DFT results

Compound & Space group & Case & Functional & Remark & Computed band-gap energy [eV] & experiment \\
\hline
Mo$_2$ZrSi$_2$ & I4/mmm, #139 & - & DFT (PBE) & - & 0.00 & - \\
Ag3SnP7 & P21/m & +3% biaxial strain in the (001) plane, other dimensions held & HSE06@PBE & doubtful: the k-points may have missed a band edge, or a crossing of bands & 1.29 & - \\
CdNiCl$_4$ & C2/m, #12 & under uniaxial strain of +1.2% in the [010] direction & PBE0 & - & 5.10 & - \\
Mo2S2SeTe & P3m1 & +1% biaxial strain in the (0001) plane, other dimensions held & PBE0 & - & 1.32 & - \\
Ni3AgCu2Sn2 & Pmm2 & +3.6% biaxial strain in the (001) plane, other dimensions held & DFT (PBE) & - & 0.00 & - \\
Pd$_2$TiNiGe$_2$ & P-6m2, #187 & - & DFT (PBE) & - & 0.00 & - \\
ordered Si$_{0.5}$Ge$_{0.25}$Sn$_{0.25}$ & Pmm2, #25 & +3% strain along the [001] axis, no transverse cell relaxation & revTPSS & - & 0.00 & - \\
ZnPdO2 & Pmna & - & HSE06@PBE & - & 2.68 & - \\
ordered HfS$_{1.5}$Se$_{0.5}$ & P3m1, #156 & - & DFT (PBEsol) & - & 0.58 & - \\
rocksalt silver bromide & - & - & GW (G0W0 from PBE) & - & 1.78 & band gap = 2.6 eV (optical excitation energy) \\
Cd$_2$HgF$_6$ & P-3m1, #164 & - & GW (G0W0 from PBEsol) & - & 3.99 & - \\
Sn$_2$PtTe$_6$ & P-3m1, #164 & - & hybrid DFT (HSE06) & - & 0.00 & - \\
MgBeO$_2$ & P3m1, #156 & under uniaxial strain of +0.5% in the [1-100] direction & GW (G0W0 from PBE) & - & 6.99 & - \\
Na$_2$O (sodium oxide) & Pn-3m, #224 & same cell size and shape as Ag$_2$O & DFT (r2SCAN) & - & 1.20 & - \\
Pb$_3$Si$_5$Ge$_8$ & Pmm2, #25 & - & DFT (PBE) & - & 0.00 & - \\
InBBi$_2$ & R3m, #160 & - & r2SCAN+D3(BJ) & - & 0.00 & - \\
ordered Sn$_{0.125}$Si$_{0.875}$C & Cm, #8 & - & PBE0@PBE & - & 3.19 & - \\
CuPt-ordered In$_{0.5}$Ga$_{0.5}$As & - & - & hybrid DFT (HSE06) & - & 0.21 & In0.5Ga0.5As (alloy): band gap = 0.8 eV (polycrystal, 100 K, direct, n = 5e16 to 2.5e18 cm-3, photoconductivity) \\
Ru$_6$PdNiSi$_4$ & Pm, #6 & - & DFT (PBE) & - & 0.00 & - \\
MnFe$_2$Al & R-3m, #166 & +2% (11-20) biaxial strain & revPBE & - & 0.00 & - \\
Hf$_2$SiGe$_3$N$_8$ & Cm, #8 & - & DFT (PBEsol) & - & 1.24 & - \\
CdSn$_2$CuO$_4$ & Imm2, #44 & - & DFT (PBE) & - & 0.00 & - \\
Cu (copper) & Fm-3m, #225 & under 7.5 GPa pressure & DFT (PBE) & - & 0.00 & Cu (Fm-3m) at ambient pressure: band gap = 0 eV (a metal, no gap) \\
ScZrRu3Ni3 & P-4m2 & - & DFT (PBEsol) & - & 0.00 & - \\
Cd$_3$HgZnTe$_5$ & Cm, #8 & - & DFT (r2SCAN) & - & 0.82 & - \\
Sn$_2$CSiO$_8$ & C2, #5 & +2% (100) biaxial strain & DFT (PBE) & - & 2.43 & - \\
MgZnAsCl & - & 2D sheet, isotropic in-plane strain of +1% & DFT (PBE) & - & 0.82 & - \\
W2MoS6 & - & sheet, +2.4% uniaxial strain in its plane, at right angles to a shortest lattice vector & DFT (PBE) & - & 1.74 & - \\
ZrSi$_2$O$_6$ & C2, #5 & - & hybrid DFT (HSE06) & - & 6.98 & - \\
TiO$_2$ (titanium dioxide) & P4$_2$/nmc, #137 & - & DFT (r2SCAN) & - & 2.89 & TiO2 (phase not stated): band gap = 3.05 eV (above 800 K) \\
CdSnO$_2$ & P4mm, #99 & under 2 GPa pressure & GLLB-SC & - & 0.93 & - \\
Cd$_2$Zn$_6$S$_7$Se & Cm, #8 & +1.5% (010) biaxial strain & mBJ & - & 2.78 & - \\